Simulation summary

* Cr7O32SSr8 (P1): an optimally tuned hybrid (PBE-based) tuned short-range Hartree–Fock exchange fraction 36.6 %, spread of the WF selected for tuning 1.59 Å²
* Ba2BiNbO6 (R-3): an optimally tuned hybrid (PBE-based) tuned short-range Hartree–Fock exchange fraction 20.5 %, spread of the WF selected for tuning 1.48 Å²
* bismuth gold oxide (BiAuO3) (Pnma): an optimally tuned hybrid (PBE-based) tuned short-range Hartree–Fock exchange fraction 16.2 %, spread of the WF selected for tuning 2.00 Å²
* Be2SeTe (I-42d): an optimally tuned hybrid (PBE-based) tuned short-range Hartree–Fock exchange fraction 36.2 %, spread of the WF selected for tuning 2.88 Å²
* Hf2N2O (P1): an optimally tuned hybrid (PBE-based) tuned short-range Hartree–Fock exchange fraction 18.0 %, spread of the WF selected for tuning 1.83 Å²
* GeK3Te3 (C2/c): an optimally tuned hybrid (PBE-based) tuned short-range Hartree–Fock exchange fraction 36.5 %, spread of the WF selected for tuning 2.96 Å²
* strontium yttrium tantalum oxide (Sr2YTaO6) (I4/m): an optimally tuned hybrid (PBE-based) tuned short-range Hartree–Fock exchange fraction 26.1 %, spread of the WF selected for tuning 1.27 Å²
* monoclinic AlNbO4: an optimally tuned hybrid (PBE-based) tuned short-range Hartree–Fock exchange fraction 25.6 %, spread of the WF selected for tuning 1.05 Å²
* O31SSi8Zn16 (P1): an optimally tuned hybrid (PBE-based) tuned short-range Hartree–Fock exchange fraction 35.9 %, spread of the WF selected for tuning 1.78 Å²
* ferroelectric LiNbO3 (R3c): an optimally tuned hybrid (PBE-based) tuned short-range Hartree–Fock exchange fraction 23.4 %, spread of the WF selected for tuning 1.10 Å²
* Zn3In2S6 (P3m1): an optimally tuned hybrid (PBE-based) tuned short-range Hartree–Fock exchange fraction 30.4 %, spread of the WF selected for tuning 2.70 Å²
* copper niobium oxide (CuNbO3) (C2): an optimally tuned hybrid (PBE-based) tuned short-range Hartree–Fock exchange fraction 32.0 %, spread of the WF selected for tuning 0.87 Å²
* Al3CuP2Se2 (P-4m2): an optimally tuned hybrid (PBE-based) tuned short-range Hartree–Fock exchange fraction 28.3 %, spread of the WF selected for tuning 0.64 Å²
* chalcopyrite AgGaTe2: an optimally tuned hybrid (PBE-based) tuned short-range Hartree–Fock exchange fraction 30.2 %, spread of the WF selected for tuning 3.19 Å²
* strontium aluminum oxide (SrAl2O4) (P21/c): an optimally tuned hybrid (PBE-based) tuned short-range Hartree–Fock exchange fraction 34.8 %, spread of the WF selected for tuning 0.94 Å²
* SSe4Zn5 (I-4): an optimally tuned hybrid (PBE-based) tuned short-range Hartree–Fock exchange fraction 34.0 %, spread of the WF selected for tuning 3.06 Å²